formula & space group & system & functional & remark & ΔE$_{sub}$ [eV] \\
\hline
orthorhombic B$_{4}$ThW & Cmmm, No. 65 & Fe replacing W (Fe$_\text{W}$), 1 in 4 & r2SCAN+rVV10 & doubtful: it includes the strain energy of another functional's geometry & 0.5 \\
cubic Cu$_{4}$ScY$_{3}$ & Im$\bar{3}$m, No. 229 & Ca replacing Sc (Ca$_\text{Sc}$), 1 in 4 & revPBE & doubtful: it includes the strain energy of another functional's geometry & 0.2 \\
orthorhombic IrO$_{4}$Ru & Cmmm, No. 65 & Sb replacing Ir (Sb$_\text{Ir}$), 1 in 4 & DFT-r2SCAN & doubtful: two programs disagree under PBEsol & -1.7 \\
Bi$_{3}$SbSe$_{3}$Te$_{3}$ & - & As replacing Se (As$_\text{Se}$) (next to 3 Bi) in a sheet, 1 in 6 & revPBE & doubtful: it includes the strain energy of another functional's geometry & 1.4 \\
orthorhombic HfO$_{4}$Zr & Pban, No. 50 & In replacing Hf (In$_\text{Hf}$), 1 in 4 & MACE-MPA-0+D3(BJ) (machine-learned potential) & - & 7.7 \\
trigonal Cd$_{2}$SeTe & P3m1, No. 156 & Sb replacing Se (Sb$_\text{Se}$) (site 3 of 3), 1 in 9 & DFT-r2SCAN & - & 2.1 \\
trigonal BrPZn$_{2}$ & P3m1, No. 156 & Te replacing P (Te$_\text{P}$), 1 in 9 & DFT-r2SCAN & - & 0.6 \\
trigonal Al$_{3}$Cu$_{2}$ & P$\bar{3}$m1, No. 164 & Pt replacing Cu (Pt$_\text{Cu}$), 1 in 12 & rVV10 & doubtful: it includes the strain energy of another functional's geometry & -2.1 \\